Computed values

## Mg2AsI [R3m], (11-20) surface, 4.5 Å film
DFT-PBE results
CBM depth below vacuum: 3.34 eV

## (010) Ga$_4$AlAs$_4$Sb surface [Cm], slab thickness = 6.1 Å
DFT-PBE results
remark: doubtful: it includes the strain energy of another functional's geometry
γ$_{surf}$: 0.61 J/m^2

## (111) L12 VIr$_3$ surface, slab thickness = 11.0 Å
rev-vdW-DF2 results
mean density of states in a window of roughly ±0.2 eV centred on E$_F$: 0.845 states/eV per atom

## MnZn [Pm$\bar{3}$m], neutral Mn vacancy defect (Vac$_{Mn}$), 32-atom supercell, Zn-rich conditions
DFT-PBEsol results
E$_f$: 0.69 eV